Computed values

delafossite copper indium oxide (R-3m, No. 166) / r²SCAN / frequency of the highest polar LO mode 715 cm-1
Rb2Sn2O3 (R-3m), holes / r2SCAN with spin–orbit coupling / highest power factor normalised by the relaxation time at 300 K 2.0 ×10¹⁰ W/(m K² s) / highest power factor normalised by the relaxation time at 600 K 5.4 ×10¹⁰ W/(m K² s) / highest power factor normalised by the relaxation time at 900 K 9.6 ×10¹⁰ W/(m K² s)
cubic Rb2SeCl6 (Fm-3m, No. 225) / r2SCAN+rVV10 / c_V(298 K) 0.463 kJ/(kg K)
cryolite-type sodium hexafluoronickelate(III) / r2SCAN+U / average on-site harmonic force constant for sodium 58 N/m / average on-site harmonic force constant for nickel 400 N/m / average on-site harmonic force constant for fluorine 107 N/m
orthorhombic ordered HfSe1.5S0.5 (Pmn21, No. 31) / r2SCAN+rVV10 / average on-site harmonic force constant for hafnium 166 N/m / average on-site harmonic force constant for selenium 125 N/m / average on-site harmonic force constant for sulfur 132 N/m
WMoSe4 (P-6m2), electrons / HSE06 with spin–orbit coupling / S (300 K, doping 1e+18 cm⁻³) -561 μV K⁻¹ / S (300 K, doping 1e+19 cm⁻³) -366 μV K⁻¹ / S (300 K, doping 1e+20 cm⁻³) -192 μV K⁻¹ / S (300 K, doping 1e+21 cm⁻³) -70 μV K⁻¹
AlB2-type TaB2 (P6/mmm) / r²SCAN / temperature derivative of thermal pressure in the a direction at 300 K 5.7 MPa/K / thermal pressure slope ∂P_th/∂T along b at 300 K 5.7 MPa/K / thermal pressure coefficient along the c axis at 300 K 7.7 MPa/K
In2CrF5 (P-1) / r2SCAN+U+rVV10 / In root mean square displacement (1D RMSD) at 0 K 0.051 Å / Cr root mean square displacement (1D RMSD) at 0 K 0.042 Å / F root mean square displacement (1D RMSD) at 0 K 0.069 Å